## ZnInGaO4 (R3m), Nb on Ga's site, ordered model, charge +2, no free-carrier scattering, 1e20 defects/cm³, 300 K, relaxation-time approximation
PBEsol (partly with r²SCAN force constants) + T-matrix and Boltzmann transport results
remark: the same calculation in r2SCAN missed its lab check on dopants that give free carriers; the defect's scattering is probably a little low; the real, disordered material conducts heat much less well
cutoff phonon mean free path for 50% accumulation of κ_lat: 200 nm